DFT results

Zn4GaAl5S12 in P1, No. 1, (110) surface plane / DFT (r2SCAN) / surface energy: 0.56 J/m^2